Computed values

hexagonal NiSe (P6_3/mmc, #194) (pressure: 7.5 GPa) was studied in r²SCAN, where its minimum optical phonon frequency ω_min at the Γ point (imaginary modes negative) equals 119.4 cm^-1.

Within PET-OMAD-S (machine-learned potential), a sheet of Ge2PBr (+2% biaxial strain in its plane) is found to have a minimum optical phonon frequency ω_min at the Γ point (imaginary modes negative) of 36.66 cm^-1.

Within PET-OMAD-S (machine-learned potential), Cs2CuScCl6 (P-3m1, #164) is found to have a minimum optical phonon frequency ω_min at the Γ point (imaginary modes negative) of -32.73 cm^-1.

Ba2PCl (R-3m, #166) was studied in GGA-PBE, where its minimum optical phonon frequency ω_min at the Γ point (imaginary modes negative) equals 70.73 cm^-1.

SrN2 (I4/mmm, #139) was studied in GGA-PBE, where its minimum optical phonon frequency ω_min at the Γ point (imaginary modes negative) equals 223.3 cm^-1.

Within GGA-PBEsol, perovskite-type LaRh3B (ε_[001] = +2.25%, uniaxial) is found to have a minimum optical phonon frequency ω_min at the Γ point (imaginary modes negative) of 70.96 cm^-1.

fluorite SiO2 was studied in GGA-PBE, where its minimum optical phonon frequency ω_min at the Γ point (imaginary modes negative) equals 254.1 cm^-1, its average ε∞ equals 4.463, its static refractive index n(0) averaged over directions equals 2.113 and its birefringence n∥ − n⊥ relative to the optic axis equals 0.000. Experimentally, SiO2 (phase not stated) has an electronic permittivity of 2.3 (square of refractive index). Experimentally, SiO2 (quartz, P3121) has a refractive index of 1.544 (at 589 nm, birefringent) and a size of the birefringence of 0.009 (amethyst quartz).

Within MACE-MPA-0 (machine-learned potential), TiW (Cmmm, #65) ((010)-plane biaxial strain: +1.6%, cell clamped out of plane) is found to have a minimum optical phonon frequency ω_min at the Γ point (imaginary modes negative) of 136.1 cm^-1.